Calculated properties

Q: What does HSE06 hybrid DFT give for Cu4O3 (I41/amd)?
A: The E_f is -0.62 eV/atom.

Task: estimate the TPSS result for KScSeTe (R3m) (remark: doubtful: it includes the strain energy of another functional's geometry).
Answer: E_f -1.50 eV/atom